Calculated properties

Q: What does ωB97M-V//ωB97X-D3(BJ) give for the gas-phase oxidative addition of SiH2Cl2 to (acetylacetonato)(1,5-cyclooctadiene)rhodium, giving Rh(SiH2Cl)(acac)(cod)Cl (acac: acetylacetonate, cod: 1,5-cyclooctadiene)?
A: The Eckart tunneling correction factor for the highest transition state at 100 °C is 1, the Eckart tunneling correction factor for the highest transition state at 200 °C is 1, the Eckart tunneling correction factor for the highest transition state at 300 °C is 1 and the Eckart tunneling correction factor for the highest transition state at 400 °C is 1.

Task: estimate the harmonic transition-state theory on r²SCAN+rVV10//rev-vdW-DF2 result for the dissociation of adsorbed Nb(CH3)3Cl2 into adsorbed Nb(CH2)(CH3)2Cl2 and H on the I-covered, Si-terminated NbSi2(10-12) surface (5.2 I nm⁻²) (1.53 nm² cell) (remark: the same calculation in rev-vdW-DF2 missed its lab check on clean surfaces' barriers; may be too fast, as any rise to the separated fragments isn't counted).
Answer: log10(k_f/s⁻¹) at 200 °C -1.0, log10(k_f/s⁻¹) at 300 °C 1.1, log10(k_f/s⁻¹) at 400 °C 2.6 and decadic logarithm of the reactive sticking coefficient at 300 °C in the absence of blocking by the layer -10.0

Q: What does ωB97M-V/C-PCM//B3LYP-D4 give for the reaction in water with H2O2 and Si(OH)3(OSc(OH)2(H2O)) as reactants and Sc(OH)2(OOH)(H2O) and Si(OH)4 as products (undissociated molecules at 1 mol/L in pure water, no explicit solvent) (remark: checked against only a few measurements)?
A: The reaction free energy at 25 °C is 8.7 kJ mol⁻¹.

Q: What does transition-state theory on HSE06-D3(BJ)//r²SCAN+rVV10 give for the etch step (*Si)2(*SiH)SiF + HF(g) → (*Si)(*SiH)SiF2 + *SiH (HF breaking the Si-Si back bond; doped with P; P in place of a subsurface Si, two bonds from the site) on H-terminated Si(100)-(2×1) (one H per dimer atom) (1.18 nm² cell) (remark: r2SCAN+rVV10 missed its lab check on barriers; a state is metallic, and so sensitive to the k-mesh; for very heavy doping, and the dopant's effect is uncertain by about 0.1 eV; its electronic state is in doubt)?
A: The log10 of the elementary-step rate per free surface site in s⁻¹ from the gas at p = 1 Torr and T = 25 °C is -19.2, the log10 of the elementary-step rate per free surface site in s⁻¹ from the gas at p = 1 Torr and T = 250 °C is -9.5, the log10 of the elementary-step rate per free surface site in s⁻¹ from the gas at p = 1 Torr and T = 600 °C is -4.3, the common logarithm of the rate coefficient in s⁻¹ for crossing the barrier from the adsorbed state at 25 °C is -14.6, the common logarithm of the rate coefficient in s⁻¹ for crossing the barrier from the adsorbed state at 250 °C is -2.9 and the common logarithm of the rate coefficient in s⁻¹ for crossing the barrier from the adsorbed state at 600 °C is 3.3.

Task: estimate the HSE result for a single Ti atom adsorbed on a free-standing 2H-MoS2 monolayer at +2% biaxial strain (remark: such sites, shapes and spins missed their lab check).
Answer: out-of-plane height of Ti above the monolayer's outer atomic plane in the +1 charge state 1.49 Å, Bader charge of Ti for the defect in charge state +1 1.33 e, total spin moment, charge state 0 0.0 μB, minimum Ti–S distance for defect charge 0 2.12 Å and Bader charge of Ti for the defect in charge state 0 1.48 e

Task: estimate the PBEsol at r²SCAN's lattice result for interstitial N in C [Fd-3m] (charge -1, C2v symmetry, local vibrational mode: the 2nd highest of 2).
Answer: harmonic frequency 1485 cm^-1

Task: estimate the HSE result for a Ba atom occupying a Mg lattice site (Ba(Mg)) in ordered Mg0.75Cd0.25Te [P-43m] (an ordered alloy) (remark: this charge state isn't settled).
Answer: d_NN(Ba–Te) at q = 0 3.26 Å and distance of the Ba atom from the lattice site, charge 0 0.07 Å

Q: What does r²SCAN+rVV10 give for the reaction Ta-O + HCl → Ta-Cl + H-O of one molecule with one Ta-O bond in amorphous phase of Ta2O5 (at one 2.01 Å bond picked for a low transition state, with the attacked Ta bonded to 5 O, and the leaving O to 3 Ta at angles of 100° and 141° to the bond) (remark: not checked against measurements; a learned potential made the glass; the search is unsure in glasses with a metal)?
A: The ΔE(free molecule + empty glass → pre-reaction complex) is 0.01 eV.

Task: estimate the LDA on r²SCAN+rVV10 geometries result for a freestanding (100)-oriented antipolar Pbca Hf0.5Zr0.5O2 thin film with a thickness of 6 cation layers (indexed on a 10.0 × 5.2 × 5.1 Å cell, Hf and Zr in alternate planes, with 1 HCl taken up on each face per 27 Å² cell) (remark: not checked against measurements; the bare film is only metastable).
Answer: energy of adsorption on the initially bare film, per HCl (negative when energetically favoured) -2.328 eV

Q: What does PBEsol at r²SCAN's lattice give for the Sb vacancy paired with a Si atom occupying a Sb lattice site (V(Sb)–Si(Sb)) in zinc blende GaSb [F-43m] (charge +2, Cs symmetry, local vibrational mode: the 3rd highest of 3, mainly a stretch of Ga-Si)?
A: The vibrational wavenumber in the harmonic approximation using a cell with 64 sites and a single k point is 311 cm^-1.

Task: estimate the result of a mean-field microkinetic model on optB88-vdW//rev-vdW-DF2 (worse than guessing on published processes) for thermal ALD of Mo on Mo(111) from Mo(PhEt)2, then O3 (doses: 10 Pa for 2 s then 100 Pa for 10 s, with 5 s purges, PhEt: ethylbenzene) (remark: this model missed its lab check; the growth of metal is probably false, as such processes give oxides; the precursor already loosens a ligand as it lands; the model has no sink for the precursor's carbon, so any that stays limits growth; saturation is unsure, as dense layers rebuild the surface; no growth of Mo, with solid MoO2 favoured; that may be false, as this functional puts deposition too far uphill; the lack of growth may be false, as a ligand can't leave in the model).
Answer: net per-cycle Mo growth at 200 °C 0.00 atoms/nm²

Q: What does r²SCAN+rVV10 give for the band of the O-H stretch of hydrogen-bonded OH bonded to Hf and two La (one mode per cell) at the reacting site before the step O-H* + O-HfCl3* → (O)2HfCl2* + HCl (earlier: HfCl4 binds at O-H and loses Cl as HCl) on hydroxylated h-La2O3(0001) (10.0 OH nm⁻²) (1.2 nm² cell) (remark: such values missed their lab check in r2SCAN+rVV10; one of several forms of this termination)?
A: The harmonic vibrational frequency is 3609 cm^-1 and the harmonic wavenumber after deuteration (H → D) is 2627 cm^-1.

Q: What does r²SCAN+rVV10 give for planar-constrained hexagonal h-AlN with 8.33% of the cations replaced by Y (clamped to the wurtzite phase's (0001) plane at -1% biaxial strain, one quasi-random Al44Y4N48 cell) (remark: not checked against measurements)?
A: The total energy relative to the wurtzite-structure film is 484.7 meV per formula unit.

Task: estimate the LDA on r²SCAN+rVV10 geometries result for ferroelectric orthorhombic (Pca2_1) Hf0.5Zr0.5O2(001) sandwiched between RuAl(110) electrodes under short-circuit conditions (8 cation planes thick, ordered alloy, CsCl-type RuAl strained to fit the film, abrupt single-domain model, polarization counted from cubic fluorite, with 1/2 O removed for each outermost cation at its top interface, at the bottom electrode) (remark: the same calculation in r2SCAN+rVV10 missed its lab check; includes any change in the interface's bonding).
Answer: ferroelectric modulation of the electron barrier height (polarisation away from minus towards the electrode) -0.12 eV

Q: What does ωB97X-D3(BJ) give for the product complex of the gas-phase ligand exchange Co(CH2CHCH2)(CO)3 + Al(C2H5)3 → Co(C2H5)(CO)3 + Al(CH2CHCH2)(C2H5)2 (singlet)?
A: The S − ΣS(free reactants) at 298 K, 1 bar is -209.9 J/(mol K), the bond length d_Co–Al of the additional bond between the two reacting species is 2.46 Å, the Mayer bond order of the additional Co–Al bond between the two reactants is 0.45, the bond length d_C–Al of the additional bond between the two reacting species is 2.65 Å, the Mayer bond order of the additional C–Al bond between the two reactants is 0.13 and the sum of Hirshfeld charges on the atoms of the first reactant is 0.11 e.

Task: estimate the DD-PBE0 on HSE06 geometries result for a Zn atom occupying a Ga lattice site paired with a Si atom occupying a Ga lattice site (Zn(Ga)–Si(Ga)) in β-Ga2O3 [C2/m] (charge +1, spin 1/2, on the Ga site with 4 O at a mean 1.84 Å and the Ga site with 4 O at a mean 1.84 Å, about C1 symmetry, nucleus: Si with 4 O at 1.63 to 1.66 Å, part of the defect, 4.72 Å from the atom with the most spin) (remark: the isotropic part lacks core polarization).
Answer: Fermi-contact hyperfine coupling a for silicon-29 0.16 MHz and b(²⁹Si) (A∥ = a + 2b) -0.13 MHz

Task: estimate the HSE result for antisite N on the B sublattice (N(B)) in BN [F-43m] (charge +1, spin 1/2, about C3v symmetry, nucleus: N with 4 B at 1.55 to 1.57 Å, 2.4 Å from the atom with the most spin, mean of 3 alike).
Answer: site-projected net spin of p character (PAW sphere) 0.015 electrons

Q: What does PBEsol on HSE06 geometries give for a Zn atom occupying an Al lattice site paired with a Zn atom occupying an Al lattice site (Zn(Al)–Zn(Al)) in α-Al2O3 (charge +1, spin 3/2, about C1 symmetry) (remark: the ground state is unsure)?
A: The total aluminum spin population is -0.01 electrons, the total oxygen spin population is 2.65 electrons and the total zinc spin population is 0.36 electrons.

Task: estimate the r²SCAN+rVV10//rev-vdW-DF2 result for the reaction CH2CH* → CH2* + CH* on Hf/N-terminated HfN(100) (remark: the same calculation in rev-vdW-DF2 missed its lab check).
Answer: activation barrier relative to the adsorbed reactant 1.88 eV

Q: What does r²SCAN give for a Ti atom occupying a Zr lattice site paired with a Mg atom occupying a Zr lattice site (Ti(Zr)–Mg(Zr)) in monoclinic ZrO2 [P2_1/c] (charge 0)?
A: The mean Bader charge per atom for 2 O atoms lying 4.1 Å from the defect center is -1.35 e, the net atomic charge from Bader analysis for one Zr atom 4.9 Å from the center of the defect is 2.66 e and the net atomic charge from Bader analysis for one O atom 6.1 Å from the center of the defect is -1.35 e.

Task: estimate the rev-vdW-DF2 on r²SCAN+rVV10 geometries result for the reaction Si-O + HBr → Si-Br + H-O of one molecule with one Si-O bond in amorphous SiO2 with one OH group per six Si atoms (Si36O75H6 model) (at one 1.63 Å bond picked for a low transition state, with the attacked Si bonded to 4 O, and the leaving O to 2 Si at an angle of 136° to the bond) (remark: barely checked against measurements; the glass is a bond-switching model; probably about 0.2 eV too low, to judge by coupled cluster on molecules).
Answer: E(TS) − E(free molecule) − E(empty glass) 0.72 eV and E_act with respect to the molecule's most favorable state next to the bond 0.88 eV

Task: estimate the transition-state theory on RPBE//r²SCAN+rVV10 result for the etch step (*N)Si(OH)3 + H2O(g) + H2O(g) → *NH + H2O(g) + Si(OH)4(g) (H2O breaking the last Si-N back bond, with a second H2O as the proton's relay; once the site has reacted with 2 H2O; the site also has a dative bond to *NH2) on β-Si3N4(10-10) with surface group densities of 4.5 nm⁻² for NH2 and 4.5 nm⁻² for NH (1.32 nm² cell) (remark: r2SCAN+rVV10 missed its lab check on barriers; a barrierless path may exist; a higher saddle may lie on the way; a lower path may exist).
Answer: common logarithm of the rate coefficient in s⁻¹ for crossing the barrier from the adsorbed state at 25 °C -2.1 and common logarithm of the rate coefficient in s⁻¹ for crossing the barrier from the adsorbed state at 250 °C 4.1

Task: estimate the HSE06 on r²SCAN geometries result for one excess Ag atom in organosilicate low-k dielectric (SiCOH) with 1/4 of bridges as CH2 (charge +1, Fermi level at mid-gap, mean over cells' lowest sites) (remark: not checked against measurements; the glass is a bond-switching model).
Answer: solution energy referenced to the isolated Ag atom -0.42 eV

Q: What does transition-state theory with Eckart tunneling on ωB97M-V//ωB97X-D3(BJ) give for the gas-phase silylation W((CH3)3CN)2(N(CH3)2)2 + Si2H6 → W((CH3)3CN)2(N(CH3)2)(SiH3) + SiH3N(CH3)2 (remark: not checked against measurements)?
A: The log10 of the high-pressure-limit rate constant (cm³ molecule⁻¹ s⁻¹) at 100 °C is -28.5, the log10 of the high-pressure-limit rate constant (cm³ molecule⁻¹ s⁻¹) at 200 °C is -26.0, the log10 of the high-pressure-limit rate constant (cm³ molecule⁻¹ s⁻¹) at 300 °C is -24.4 and the log10 of the high-pressure-limit rate constant (cm³ molecule⁻¹ s⁻¹) at 400 °C is -23.2.

Task: estimate the rev-vdW-DF2//r²SCAN+rVV10 result for the etch reaction CuCl2(s) + 2 SMe2(g) → CuCl2(SMe2)2(g) of CuCl2 in its bulk form [C2/m] (remark: only r2SCAN+rVV10 has a lab check's verdict).
Answer: ΔE_rxn per atom removed (overall reaction) -0.35 eV

Task: estimate the r²SCAN+rVV10//rev-vdW-DF2 result for CH3CH2I* → CH3CHI* + H* on Ru(0001) precovered with 5.9 CH3/nm² (1.02 nm² cell) (remark: the same calculation in rev-vdW-DF2 missed its lab check on clean surfaces' barriers; the barrier may be too high, as the path starts above the reactants' lowest state).
Answer: activation barrier relative to the adsorbed reactant 0.82 eV

Q: What does r²SCAN give for Mg atom migration along the coincidence-matched Ir(111)/TiN(111) heterointerface with Ti-terminated TiN (matched at 16:13 surface cells, rotated by 13.9°, TiN strained by 0.8% and 0.8%) (remark: this method missed its lab check; an idealized interface)?
A: The ΔE_sub of Mg relative to the most stable Mg state there is 0.00 eV.

Task: estimate the r²SCAN result for an O atom (bonded to 1 Ga and 2 Zn; 3.92 Å from the defect) at an O vacancy (charge +2; the missing O was bonded to 2 Ga and 1 Zn; nearest metals Ga at 2.0 Å, Ga at 2.1 Å, Zn at 2.5 Å, Ga at 3.6 Å and Zn at 3.7 Å) in amorphous GaZnO_x (Ga/Zn = 5/1) (remark: such values missed their lab check; a learned potential made the glass).
Answer: electric quadrupole coupling constant C_Q of the O-17 nucleus 4.63 MHz and η_Q 0.74

Task: estimate the r²SCAN+rVV10 on rescaled rev-vdW-DF2 geometries result for H in place of one Nb atom in the top plane of the Nb(110) surface (H sits at the side of the vacancy, whose formation is included) (remark: the same calculation in rev-vdW-DF2 missed its lab check on pure metals; metastable, as the impurity lies lower away from the site).
Answer: defect formation energy of substitutional H at Nb site, referenced to gaseous ½ H2 and elemental solid Nb 0.55 eV and energy of segregation from the corresponding site 4.6 Å deep to this site (negative if favorable) -1.50 eV

Task: estimate the TASK result for Ga replacing As near the interface between an Al2O3 overlayer and cation-terminated In0.5Ga0.5As(001) (4.7 Å into the In0.5Ga0.5As from interface 2, the lower cation-terminated (001) face of In0.5Ga0.5As against Al2O3, at a site bonded to 2 Ga + 2 In) (remark: one site in one model; shallow levels aren't counted).
Answer: most stable defect charge state with the Fermi energy at the valence-band maximum of In0.5Ga0.5As 0.00 e and q(E_F = E_CBM), In0.5Ga0.5As -2 e

Task: estimate the PBEsol on HSE06 geometries result for an Os atom occupying a Ti lattice site (Os(Ti)) in rutile TiO2 [P4_2/mnm] (charge +1, spin 3/2, about D2h symmetry, nucleus: Os with 6 O at 1.94 to 1.96 Å, part of the defect and with the most spin).
Answer: spin-up minus spin-down electron count in the atom's Voronoi cell 1.716 electrons

Task: estimate the r²SCAN+rVV10 result for the band of the rock of CH3 bonded to Si (mixed with the antisymmetric Si-C stretch of CH3 bonded to Si; motion of the slab's own bonds; the 2nd highest in wavenumber of 3 such; 6 modes per cell) at the reacting site after the step O-H* + SiMe3(NMe2) → O-SiMe3* + HNMe2 on (101)-oriented α-cristobalite SiO2 with 2.4 O–TMS and 2.4 OH surface groups per 100 Å² (1.6 nm² cell) (remark: one of several forms of this termination; the product may have lower forms; less sure, as it couples to atoms that were held).
Answer: fraction of the band's vibrational character from the assigned motion 73 %